Simulation summary

a-InGaZnO₄ cooled at a rate of 3 × 10¹² K/s, Ga atom (bonded to 5 O; 3.29 Å from the defect) at an O vacancy holding one H (charge +1; as H on metal; the missing O was bonded to 1 Ga and 2 Zn; nearest metals Ga at 1.5 Å, Zn at 2.0 Å, Zn at 2.6 Å, Ga at 2.9 Å and Ga at 2.9 Å)
functional: HSE06 on r²SCAN geometries
remark: such values missed their lab check; a learned potential made the glass; includes a lasting rearrangement of the glass
⁷¹Ga quadrupole coupling C_Q (eQV_zz/h): -7.8 MHz

hexagonal TaSi₂ (tantalum disilicide) (space group P6₂22), off-stoichiometric, +0.2 at.% Si
functional: RPBE + transition-state theory with r²SCAN vibrations
remark: the same calculation in r2SCAN missed its lab check on diffusion in compounds; a lower path may exist
Arrhenius activation energy of the basal-plane mass-transport diffusion coefficient of Si (not the tracer coefficient) at 300 °C: 3.13 eV
base-10 logarithm of the in-plane (basal) diffusion coefficient of Si for net transport rather than tracer motion, in cm²/s, at 100 °C: -42.8
base-10 logarithm of the in-plane (basal) diffusion coefficient of Si for net transport rather than tracer motion, in cm²/s, at 300 °C: -28.1
base-10 logarithm of the in-plane (basal) diffusion coefficient of Si for net transport rather than tracer motion, in cm²/s, at 400 °C: -24.0

cubic Ir (iridium) (space group Fm3̄m), Re substitutional
functional: r2SCAN
relaxation volume V_rel calculated with a supercell of 216 lattice sites: 0.3 Å^3
minimum interatomic distance between the defect atom and Ir: 2.70 angstrom
QTAIM charge of the Re defect atom: 0.84 e

In-Ga-Zn oxide (amorphous, 5:1:6 metal atomic ratio), O atom (bonded to 3 In and 1 Zn; 3.30 Å from the defect) at interstitial H (charge +1; as a hydroxyl; nearest metals Zn at 2.6 Å, In at 2.7 Å, In at 2.7 Å, In at 2.9 Å and Zn at 2.9 Å)
functional: r2SCAN
remark: not checked against measurements; a learned potential made the glass; without the cell's charged background, about 0.2 eV higher per unit of positive charge; with the core hole its sign may differ
initial-state contribution to the O 1s binding energy shift from the average over O atoms in the defect-free film: 0.46 eV
initial-state oxygen 1s core-electron binding energy minus that of the same atom without the defect: 0.06 eV

the gas-phase dissociative electron attachment e⁻ + Se(NH2)(OiPr) → Se(OiPr)⁻ + NH2
functional: PBE0-D3(BJ)//ωB97X-D3(BJ)
remark: not checked against measurements
thermochemical threshold Eth(0 K): 0.78 eV

bare Mo(110), F atom (bonded to Hf, and to Mo of the surface; one of 3 alike) of intact adsorbed HfF4, coverage 0.89 per nm²
functional: PBEsol ΔSCF on r²SCAN+rVV10 geometries
remark: its lab check passed, but had no case like this
EB(F 1s) (EF = 0, calibrated to one experimental line): 684.79 eV

substitutional Sn on the Al sublattice at the Σ5 (310)/[001] STGB in θ-CuAl₂, solute coverage of one atom per 0.91 nm²
functional: r2SCAN
remark: not checked against measurements
Rice-Wang change in cleavage work per impurity atom (negative when embrittling), impurity left in place on cleavage: -0.66 eV
W_sep(segregated) − W_sep(clean), as-cleaved solute position: -0.12 J m-2
free surface segregation energy E_seg (bulk CuAl₂ substitutional reference, solute not moved from its as-cleaved site, exothermic negative): -0.92 eV

rutile TiO2 with 1 Mg for Ti and 1 O vacancy in 8 formula units, lowest arrangement found, (001) film at 0% biaxial strain, space group Cm, the ideal rutile cell's axes a ≤ b
functional: PBEsol on r²SCAN+rVV10 geometries
remark: this method missed its lab check
high-frequency dielectric constant along a: 6.05
ε∞ (E ∥ b): 6.05
ε^∞_cc: 6.85